O interstitial at the 53° asymmetric GB (12 -10 -2 3)/(-4 -6 10 13) in hcp Ru, site ranked 12 of 161 from the most stable by a learned potential, 0.77 solute atoms per nm² by RPBE (remark: not checked against measurements; it moved off that site as it relaxed) → energy of segregation from the most favorable bulk Ru site (negative for exothermic segregation) -2.37 eV